1. MgSnO3 in P21/c: r2SCAN modulus of rigidity (G) 90 GPa, Young's modulus (Y) 228 GPa
2. cubic actinium indium nitride (Ac₃InN) in Pm-3m, no. 221: r2SCAN modulus of rigidity (G) 40 GPa, Young's modulus (Y) 97 GPa
3. alpha-Na₂S₂ in P-62m, no. 189: r2SCAN+rVV10 modulus of rigidity (G) 16.6 GPa, Young's modulus (Y) 42.5 GPa
4. SnAs in Pbam: r2SCAN+rVV10 modulus of rigidity (G) 14 GPa, Young's modulus (Y) 32 GPa
5. Y4Zr4N7 in P2/m: r2SCAN modulus of rigidity (G) 116 GPa, Young's modulus (Y) 289 GPa
6. rhombohedral lithium hafnium nitride (Li₂Hf₃N₄) in R-3m, no. 166: r2SCAN modulus of rigidity (G) 143 GPa, Young's modulus (Y) 342 GPa
7. tetragonal AlZn₂SiPSe₄ in I-4, no. 82: r2SCAN modulus of rigidity (G) 32 GPa, Young's modulus (Y) 81 GPa
8. BaP10 in Cmc21: r2SCAN modulus of rigidity (G) 21 GPa, Young's modulus (Y) 51 GPa
9. Sn5Se9 in R-3m: r2SCAN+rVV10 modulus of rigidity (G) 19 GPa, Young's modulus (Y) 48 GPa
10. orthorhombic cobalt nickel antimonide (CoNi₃Sb₄) in Pmma, no. 51: r2SCAN modulus of rigidity (G) 62 GPa, Young's modulus (Y) 158 GPa
11. BaTe in P63/mmc: r2SCAN+rVV10 modulus of rigidity (G) 17 GPa, Young's modulus (Y) 43 GPa
12. Fe4As2O9 in P321: r2SCAN+U modulus of rigidity (G) 24 GPa, Young's modulus (Y) 61 GPa
13. cubic V-Ni compound V₃Ni in Pm-3n, no. 223: r2SCAN modulus of rigidity (G) 105 GPa, Young's modulus (Y) 269 GPa
14. cubic Ce₃CmO₈ in Pm-3m, no. 221: r2SCAN modulus of rigidity (G) 74 GPa, Young's modulus (Y) 197 GPa
15. orthorhombic FeCaO₃: r2SCAN+U modulus of rigidity (G) 89 GPa, Young's modulus (Y) 227 GPa
16. Pd9Au2Hg2InSb2 in Amm2: r2SCAN modulus of rigidity (G) 34 GPa, Young's modulus (Y) 95 GPa